parallel bilayer of PtSe2 on SnS2 midway between AbC AbC and AbC BcA stacking, site letters run upward, cations lowercase and anions uppercase, layers constrained to equal in-plane lattice constants
functional: optB86b-vdW
remark: not checked against measurements
electrostatic potential of the top vacuum region relative to the bottom one: 31.0 mV

2L WS2 (3R, AbA/BcB), compressive normal stress of 4 GPa across the layers, letters run bottom to top, capital letters denote anions
functional: optB86b-vdW
remark: not checked against measurements
electrostatic potential of the top vacuum region relative to the bottom one: -110.2 mV
ω_shear (rigid layers): 27.0 cm^-1
rigid-layer breathing mode frequency: 46.7 cm^-1
energy spacing between the highest and second-highest valence bands at K: 129 meV
V_top − V_bottom (mean electrostatic potential at each layer's atoms): -108.3 mV

bilayer of H-MoSTe (S-Mo-Te from the bottom) on WSe2 in AbA BcB stacking, site letters run upward, cations lowercase and anions uppercase, layers constrained to equal in-plane lattice constants
functional: optB86b-vdW
remark: not checked against measurements
electrostatic potential of the top vacuum region relative to the bottom one: 1258.8 mV
ω_shear (rigid layers): 18.0 cm^-1
rigid-layer breathing mode frequency: 28.6 cm^-1

bilayer of α-In2Se3-type In2S3 (fourfold side down) in AbBcA BcCaB stacking, stacking sequence read from the bottom up, capital letters denote anions
functional: HSE06-D3(BJ) on r²SCAN+rVV10 geometries
remark: not checked against measurements; a layer's own planes slip at some shifts, so it may keep its form only by symmetry
electrostatic potential of the top vacuum region relative to the bottom one: -3370.9 mV

parallel bilayer of GaSe-type AlTe on InSe in AbbA CaaC stacking, site letters run upward, cations lowercase and anions uppercase, layers constrained to equal in-plane lattice constants
functional: optB86b-vdW
remark: not checked against measurements
electrostatic potential of the top vacuum region relative to the bottom one: 177.3 mV
ω_shear (rigid layers): 13.3 cm^-1
rigid-layer breathing mode frequency: 23.9 cm^-1

a bilayer of α-In2Se3-type Ga2S3 (fourfold side up) on α-In2Se3-type Ga2S3 (fourfold side down) in AbBcA BaCcB stacking, sites lettered from the bottom, anions in capitals
functional: rev-vdW-DF2
remark: not checked against measurements
electrostatic potential of the top vacuum region relative to the bottom one: 35.1 mV
ω_shear (rigid layers): 16.0 cm^-1
rigid-layer breathing mode frequency: 28.5 cm^-1
V_top − V_bottom (mean electrostatic potential at each layer's atoms): 32.5 mV

an antiparallel bilayer of PtS2 on HfS2 in AbC AcB stacking, sites lettered from the bottom, anions in capitals, strained to a common lattice
functional: rev-vdW-DF2
remark: not checked against measurements
electrostatic potential of the top vacuum region relative to the bottom one: -58.1 mV
ω_shear (rigid layers): 16.2 cm^-1
rigid-layer breathing mode frequency: 31.9 cm^-1

antiparallel bilayer of boron phosphide on WS2 in AbA Cb stacking, site letters run upward, cations lowercase and anions uppercase, layers constrained to equal in-plane lattice constants
functional: rev-vdW-DF2
remark: not checked against measurements
electrostatic potential of the top vacuum region relative to the bottom one: 238.4 mV
ω_shear (rigid layers): 29.5 cm^-1
rigid-layer breathing mode frequency: 57.3 cm^-1